{"compound": "Ti₂MoSeTe₅", "space_group": "Cm, monoclinic", "method": "rVV10", "calculated VBM–CBM gap [eV]": 0.00}
{"compound": "AlB2-type ScB2", "space_group": "P6/mmm", "system": "Ga substituting for Sc, 12.5% Ga", "method": "r2SCAN", "N(E) within ~0.4 eV of EF [states/eV per atom]": 0.275}
{"compound": "Ti₆ZnTe₂", "space_group": "P-62m, hexagonal", "method": "r2SCAN+rVV10+SOC", "remark": "doubtful: it includes the strain energy of another functional's geometry", "ΔHf [eV atom⁻¹]": -0.45}
{"compound": "Ca₂RuIr₃Si₄", "space_group": "P-4m2, tetragonal", "system": "yttrium substitutional on calcium, 1 out of 8", "method": "r2SCAN+SOC", "substitutional energy [eV]": -0.92}
{"compound": "LaZnAsN", "space_group": "P63mc", "system": "(11-20) surface, 8.0 Å film", "method": "r2SCAN", "work function Φ [eV]": 4.12}
{"compound": "ZrNbSn₂S₈", "space_group": "Pm, monoclinic", "system": "bismuth substitutional on tin (site 2 of 2), 1 out of 8", "method": "r2SCAN+D3(BJ)+SOC", "N(E) within ~0.4 eV of EF [states/eV per atom]": 0.186}
{"compound": "MgCrO₃", "space_group": "R-3, rhombohedral", "method": "PBEsol+DMFT", "long-time d-shell moment in the paramagnet (maximum over sites) [μ_B]": 1.943, "largest instantaneous d-shell moment m_inst [μ_B]": 2.313}
{"compound": "UCoO₄", "space_group": "Imma, orthorhombic", "system": "chromium substitutional on cobalt, 1 out of 4", "method": "PBEsol", "net spin magnetisation per cell [μ_B]": 11}
{"compound": "LaRuIn5", "space_group": "P4/mmm", "system": "neutral Ru interstitial, 28-atom cell", "method": "r2SCAN", "N(E) within ~0.4 eV of EF [states/eV per atom]": 0.455}
{"compound": "(10-10)-oriented Ti₂Ru₃Ga surface", "space_group": "P-3m1, trigonal", "system": "film thickness 7.4 Å", "method": "MS-B86bl", "work function Φ [eV]": 3.94}
{"compound": "Ba₂SrV₃O₉", "space_group": "P-3m1, trigonal", "method": "r2SCAN+D3(BJ)", "remark": "doubtful: it includes the strain energy of another functional's geometry", "mixing energy relative to BaVO₃ and SrVO₃ in the Pm-3m structure [meV atom⁻¹]": 2.167}
{"compound": "filled skutterudite YRu₄P₁₂", "system": "antimony substitutional on phosphorus, 1 out of 24", "method": "r2SCAN", "substitutional energy [eV]": 1.35}
{"compound": "MnCo₅Ga₆", "space_group": "Immm, orthorhombic", "method": "MACE-MPA-0 (machine-learned potential)", "ΔHf [eV atom⁻¹]": -0.25}
{"compound": "Zr₂NiGe₂", "space_group": "C2/m, monoclinic", "system": "iron substitutional on nickel, 1 out of 6", "method": "optB86b-vdW", "remark": "doubtful: it includes the strain energy of another functional's geometry", "substitutional energy [eV]": 0.59}
{"compound": "Cs₄H₃Br", "space_group": "Pmmm, orthorhombic", "method": "LDA", "remark": "doubtful", "hole effective mass (harmonic mean over directions) [m_e]": 0.696}
{"compound": "(110)-oriented Hg₂InSe surface", "space_group": "C2/m, monoclinic", "system": "film thickness 3.9 Å", "method": "PBEsol", "mean distance to the closest neighbouring atom [Å]": 2.752, "distance between the top and bottom atomic planes of the slab [Å]": 3.680, "min. internuclear distance [Å]": 2.641}
{"compound": "(110)-oriented Sr₂Zn₃ surface", "space_group": "Cmce, orthorhombic", "system": "film thickness 5.0 Å", "method": "r2SCAN", "surface energy σ [J/m²]": 0.59}
{"compound": "Sc4PBi3", "space_group": "Cmmm", "method": "r2SCAN", "unit-cell parameter a [Å]": 8.326, "b lattice parameter [Å]": 11.69, "lattice constant c [Å]": 4.101, "mass per unit volume [g/cm^3]": 6.970, "mean distance to the closest neighbouring atom [Å]": 2.842, "average distance between P and its 6 nearest neighbours [Å]": 2.771}
{"compound": "SrIrBN", "space_group": "P4/nmm", "system": "(100) surface, 5.6 Å film", "method": "PBEsol", "work function Φ [eV]": 3.68}
{"compound": "SrRhGe₂Si", "space_group": "I4mm, tetragonal", "system": "neutral silicon vacancy, 45-atom supercell, referenced to the pure elements", "method": "HSE06", "remark": "doubtful: it includes the strain energy of another functional's geometry", "formation enthalpy [eV]": 1.33}
{"compound": "FePd₂Zn", "system": "(110) film, roughly 8 Å in thickness, outermost Zn sites occupied by In", "method": "PBEsol", "calculated VBM–CBM gap [eV]": 0.00}
{"compound": "Cu₂CdSnSSe₃", "space_group": "Cm, monoclinic", "system": "tellurium substitutional on selenium (site 2 of 2), 1 out of 12", "method": "PET-OMAD-S (machine-learned potential)", "substitutional energy [eV]": 0.48}
{"compound": "HfZr₂W₃N₆", "space_group": "P3, trigonal", "method": "LDA", "N(E) within ~0.4 eV of EF [states/eV per atom]": 0.174}
{"compound": "Ag₂RhAu", "space_group": "Cmmm, orthorhombic", "method": "MVS", "N(E) within ~0.4 eV of EF [states/eV per atom]": 0.643, "spin polarization ratio near the Fermi energy [%]": -47.31, "max. atomic spin moment ms [μ_B]": 0.899}
{"compound": "Mn₃CoSe₄", "space_group": "P-43m, cubic", "method": "HSE06", "remark": "not the ground state; doubtful", "calculated VBM–CBM gap [eV]": 2.00}
{"compound": "(110)-oriented Hf₄C₃N surface", "space_group": "P4/mmm, tetragonal", "system": "film thickness 4.6 Å", "method": "HSE06", "remark": "doubtful", "work function Φ [eV]": 2.62}
{"compound": "RuNi₇", "space_group": "Fm-3m, cubic", "system": "platinum substitutional on ruthenium, 1 out of 4", "method": "PBEsol", "substitutional energy [eV]": -0.92}
{"compound": "(001)-oriented YWN₂ surface", "space_group": "Pnma, orthorhombic", "system": "film thickness 5.2 Å", "method": "HSE06", "work function Φ [eV]": 4.23}
{"compound": "Cs₆Fe₂O₅", "space_group": "Cm, monoclinic", "system": "aluminum substitutional on iron (site 1 of 2), 1 out of 4", "method": "SCAN0", "calculated HOMO-LUMO energy gap ΔEHL [eV]": 2.120, "net spin magnetisation per cell [μ_B]": 3, "max. atomic spin moment ms [μ_B]": 3.608}
{"compound": "MnSi2", "space_group": "I4/mmm", "system": "(001) surface, 11.0 Å film", "method": "r2SCAN", "remark": "doubtful", "work function Φ [eV]": 4.77}
{"compound": "β-MoB2", "space_group": "R-3m", "system": "N substituting for B (site 2 of 2), 1 in 16", "method": "PET-MAD-S 1.6 (machine-learned potential)", "substitutional energy [eV]": 3.51}
{"compound": "LaAuAs", "space_group": "P3m1", "system": "neutral C interstitial, 27-atom cell, from the pure elements", "method": "SevenNet-l3i5 (machine-learned potential)", "formation enthalpy [eV]": 2.53}